Compound  Case  Theory  Remark  Result
corundum (Al₂O₃)  Ge at the Al position complexed with an O vacancy defect, charge -2, spin 1/2, about C1 symmetry, nucleus: O with 4 Al at 1.84 to 2.19 Å, 3.3 Å from the atom with the most spin  HSE06 hybrid DFT  -  isotropic ¹⁷O hyperfine coupling a -42.7 MHz; axial ¹⁷O hyperfine coupling b (A∥ = a + 2b) -4.47 MHz; quadrupole coupling eQVzz/h of ¹⁷O 2.28 MHz; field-gradient asymmetry η 0.44; net spin on the atom (in its Voronoi cell) 0.041 electrons; net s spin on the atom (in its PAW sphere) 0.005 electrons
amorphous In-Ga-Zn oxide (In:Ga:Zn = 1:3:2)  Zn atom (bonded to 4 O; 3.19 Å from the defect) at an O vacancy holding one H (charge -1; as H on metal; the missing O was bonded to 1 In, 1 Ga and 1 Zn; nearest metals Zn at 1.8 Å, In at 2.3 Å, Ga at 2.8 Å, Zn at 3.2 Å and Ga at 3.5 Å)  r2SCAN meta-GGA  such values missed their lab check; a learned potential made the glass; metals trap two of the electrons, and in HSE06 such forms are almost never as stable as charge +1; includes a lasting rearrangement of the glass  quadrupole coupling C_Q of ⁶⁷Zn 17.0 MHz; field-gradient asymmetry η 0.72
aqueous reaction of the HF₂⁻ ion with ZrF₃-NHZr(OH)₃ (a model cluster for the oxidised surface of zirconium nitride) that breaks the Zr–N bond  3 further explicit waters, etchant at 1 mol/L, an alternative to the lowest path found, a path on which the metal first binds the new group  PBE0-D3(BJ)/SMD//B3LYP-D4  this method missed its lab check; the metal has fewer neighbors than in many solids, so may react far more easily than its film; the metal may hold too few waters; ωB97M-V's barriers on metals are below measured ones; forms with a further bridge, which can be much lower, were left out  Gibbs energy barrier at 25 °C (largest rise from the reactants or any minimum reached first) 84.8 kJ/mol
a-InGaZnO₄ at a low density of 5.53 g/cm³  Ga atom (neighbours O at 1.86, 1.86 and 1.89 Å; nearest metal Zn at 3.18 Å; 1.78 Å from the defect) with the most spin in its sphere at an O vacancy (charge +1; the missing O was bonded to 2 In and 1 Ga; nearest metals Ga at 1.8 Å, In at 2.4 Å, In at 3.0 Å, Zn at 3.1 Å and In at 3.4 Å)  r2SCAN meta-GGA  a learned potential made the glass; it may ionize in a larger cell; this form is never the stable one in HSE06  net s spin on the atom (in its PAW sphere) 0.119 electrons; net p spin on the atom (in its PAW sphere) 0.096 electrons; net d spin on the atom (in its PAW sphere) 0.008 electrons
surface reaction Al(N(CH₃)₂)(acac)(ads) → Al(N(CH₃)₂)(ads) + acac(ads) on IrAl(110) with Al/Ir termination  acac: acetylacetonate  rev-vdW-DF2  the saddle has no imaginary mode on a rigid slab; the surface itself rearranges; a much lower path may exist; DFT didn't follow the whole path  Al-O distance in the transition state (breaking bond) 2.89 Å; net Bader charge on the adsorbate in the transition state -0.78 e; zero-point correction to the forward barrier -0.07 eV
aqueous cleavage of the Si-Cl bond of Si(OSiH3)2(OH)-Cl (a cluster model of SiO2 with leftover Cl) by F⁻  3 further explicit waters, etchant at 1 mol/L, associative path  ωB97M-V/SMD//B3LYP-D4  this method missed its lab check  Gibbs energy barrier at 25 °C (largest rise from the reactants or any minimum reached first) 23.0 kJ/mol; log10 of the Eyring rate per bond in s⁻¹ (25 °C, 1 mol/L of etchant) 8.8; log10 of the second-order Eyring rate constant per bond in L mol⁻¹ s⁻¹ (25 °C, dilute limit) 8.8
reaction Me-amd* + O* → CH3NC(CH3)NCH2* + OH* on Ni(111)  Me-amd: N,N'-dimethylacetamidinate  RPBE//rev-vdW-DF2  not checked against measurements  reaction energy (each species adsorbed separately) 0.14 eV
dangling bond on a silicon atom with two nitrogen and one oxygen nearest neighbors, in the vicinity of the Si₂N₂O/Si(001) interface  3.4 Å into the amorphous Si2N2O from interface 2, Fermi level at the VBM of Si, against H2 molecules  HSE06 hybrid DFT  one site in one model; not checked against measurements  formation energy from the H-passivated site (charge +1) -0.36 eV; formation energy from the H-passivated site (charge 0) 1.43 eV; formation energy from the H-passivated site (charge -1) 2.89 eV
In_Ta in the outermost atomic layer of Ta(110)  -  r²SCAN+rVV10 on rescaled rev-vdW-DF2 geometries  the same calculation in rev-vdW-DF2 missed its lab check on pure metals  substitution energy (In taken from gaseous InH3 minus 3/2 H2, Ta returned to solid Ta) -3.17 eV; segregation energy (from the like site 4.6 Å deep, negative if this site is favored) -1.09 eV
Zn-Ti co-doped wurtzite GaN with 16.7% Zn and 16.7% Ti on the cation sites  stress-free, one quasi-random Ga32Zn8Ti8N48 cell  r2SCAN meta-GGA  the same calculation in r2SCAN+rVV10 missed its lab check  optical permittivity perpendicular to c 6.15; optical permittivity along c 6.39
decomposition of surface-bound CH₃CHC(O)CHCHCCH to surface-bound CH₂CHC(O)CHCHCCH and hydrogen adatom on Mo(110)  -  rev-vdW-DF2  not checked against measurements  reaction energy (each species adsorbed separately) -0.60 eV
H-covered Si(100)-p(2×1) with all dimers doubly occupied (one H per dimer Si)  S atom (in O2S; bonded to 2 O, and to Si of the surface) of reacted SO2 (inserted into a surface Si-Si bond), coverage 0.85 per nm²  HSE06 ΔSCF on r²SCAN+rVV10 geometries  its lab check passed, but had no case like this; other products may be lower; less sure, as electrons probably drifted into a level that the hole pulls down  core-level S 2p3/2 binding energy (from the vacuum level of the adsorbate-free surface, calibrated to one measured line) 170.08 eV